DFT results

At the DFT (LDA) level, Al₃Co₂Cu [I4/mmm] (shear strain of +6.75% between the [100] and [001] directions) shows an electronic density of states near the Fermi level (within about 0.4 eV) of 0.513 states/eV per atom. According to DFT-PBEsol, Ag8In3Sn [R3m] (+3% uniaxial strain along [0001]) (remark: doubtful) has an electronic density of states near the Fermi level (within about 0.4 eV) of 0.347 states/eV per atom. At the DFT-PBEsol level, Sn₄CuAuNi₂ [P312] shows an electronic density of states near the Fermi level (within about 0.4 eV) of 0.426 states/eV per atom, a highest Γ-point phonon frequency of the simulation cell of 247.0 cm⁻¹ and an energy relative to the ordered P3̄m1 structure of 9.388 meV/atom. According to MS1, Co₄TiZr₃Ge₄ [Pm] (+2.4% axial strain in the [100] direction) has an electronic density of states near the Fermi level (within about 0.4 eV) of 0.653 states/eV per atom. At the DFT (r2SCAN) level, Ag₈SbP₂ [C2/m] (same cell size and shape as Pd₈SbP₂) shows an electronic density of states near the Fermi level (within about 0.4 eV) of 0.214 states/eV per atom. According to vdW-DF-C09, Cu₉Au₂PtNi₃ [Cm] has an electronic density of states near the Fermi level (within about 0.4 eV) of 0.708 states/eV per atom. At the DFT (r2SCAN) level, Zr2CrWTa4C8 [P-1] (+3% biaxial strain in the (001) plane) shows an electronic density of states near the Fermi level (within about 0.4 eV) of 0.320 states/eV per atom, a DOS spin polarization near E_F of 1.35 %, a highest spin magnetic moment among all atomic sites of 2.493 μ_B, a strain energy E_s of 37.40 meV/atom and a direction-averaged in-plane stress σ_ip (positive for tension) of 16.87 GPa. At the hybrid DFT (HSE06) level, Mn6Fe3Co2Ni [Cm] (+1.5% biaxial strain in the (001) plane, other dimensions held) shows an electronic density of states near the Fermi level (within about 0.4 eV) of 0.758 states/eV per atom, a strain energy E_s of 9.861 meV/atom and a direction-averaged in-plane stress σ_ip (positive for tension) of 10.10 GPa. According to DFT (r2SCAN), GaRhSc [Pnma] (same cell size and shape as ScRhSi) has an electronic density of states near the Fermi level (within about 0.4 eV) of 0.592 states/eV per atom. According to DFT (LDA), MnMgSe₂ [P4/mmm] (at 2.5 gigapascals) (remark: not the ground state) has an electronic density of states near the Fermi level (within about 0.4 eV) of 0.432 states/eV per atom, a DOS spin polarization near E_F of -22.64 %, a highest spin magnetic moment among all atomic sites of 3.843 μ_B, a magnetocrystalline anisotropy energy (positive for an easy axis) of -0.018 meV/atom, an E_MCA/V (easy axis positive) of -0.163 MJ/m³ and an orbital moment m_orb of the most strongly magnetic element of 0.029 μ_B. According to WC, CuMn2O4 [Fd-3m] (spins parallel) has an electronic density of states near the Fermi level (within about 0.4 eV) of 0.404 states/eV per atom, a DOS spin polarization near E_F of -81.64 % and a highest spin magnetic moment among all atomic sites of 2.106 μ_B. According to r²SCAN+SOC, TaVS₄ [P2₁2₁2] has an electronic density of states near the Fermi level (within about 0.4 eV) of 0.655 states/eV per atom. According to GFN1-xTB (tight binding), W₃TaSe₈ [Pmm2] ((010) plane strained biaxially by +1.6%) has an electronic density of states near the Fermi level (within about 0.4 eV) of 0.439 states/eV per atom. According to DFT (r2SCAN), VSiC₂ [P3m1] has an electronic density of states near the Fermi level (within about 0.4 eV) of 0.354 states/eV per atom. At the mBEEF level, C14 Co₂Ta [P6₃/mmc] (+1% biaxial strain in (0001), no Poisson relaxation) shows an electronic density of states near the Fermi level (within about 0.4 eV) of 1.307 states/eV per atom. According to HISS, Co₂Lu₂Y₂Mg₃ [C2/m] (C2/m-type order, 42% pairs of dissimilar atoms) has an electronic density of states near the Fermi level (within about 0.4 eV) of 0.555 states/eV per atom. According to DFT (r2SCAN), CoLa₂O₄ [Cmce] (spin-restricted) has an electronic density of states near the Fermi level (within about 0.4 eV) of 0.315 states/eV per atom. According to HISS, IrCo6Ni5 [Cmmm] (+3% uniaxial strain along [001]) (remark: doubtful: the run may have ended in a false, metastable or unconverged electronic or spin state) has an electronic density of states near the Fermi level (within about 0.4 eV) of 0.326 states/eV per atom, a DOS spin polarization near E_F of -34.69 % and a highest spin magnetic moment among all atomic sites of 2.257 μ_B. At the DFT (r2SCAN) level, CuMnLi₁₄O₉ [P3] ((0001) plane strained biaxially by +2%) (remark: doubtful: the cells may be in different spin or electronic states, so their differences needn't come from the stated change) shows an electronic density of states near the Fermi level (within about 0.4 eV) of 0.203 states/eV per atom, a DOS spin polarization near E_F of 18.08 %, a highest spin magnetic moment among all atomic sites of 3.754 μ_B and a strain energy E_s of 0.375 meV/atom. At the hybrid DFT (HSE06) level, Ge3Hg3Se5Te [C2/m] shows an electronic density of states near the Fermi level (within about 0.4 eV) of 0.177 states/eV per atom. At the DFT-PBEsol level, Ni₂CoRuSi₈ [R3̄m] (at 6 gigapascals) shows an electronic density of states near the Fermi level (within about 0.4 eV) of 0.255 states/eV per atom. According to DFT (LDA), Ag₂Au₈NbTa [P4/mmm] has an electronic density of states near the Fermi level (within about 0.4 eV) of 0.465 states/eV per atom. According to DFT (LDA), C₁₀H₁₀CuN₂S₈ [P1̄] has an electronic density of states near the Fermi level (within about 0.4 eV) of 0.157 states/eV per atom. According to MS0, MoRe₃S₄Te₄ [R3m] has an electronic density of states near the Fermi level (within about 0.4 eV) of 0.301 states/eV per atom.